First-principles data

## Br2Cs2I2Mg (I4/mmm)
vdW-DF-C09 results
m_h* (harmonic average over directions): 1.436 m_e
excess enthalpy over a mechanical mixture of I4/mmm Cs2MgBr4 and I4/mmm Cs2MgI4: -31.33 meV atom⁻¹

## BrI2Mg3P (Pm)
rMGGAC results
remark: doubtful
m_h* (harmonic average over directions): 0.761 m_e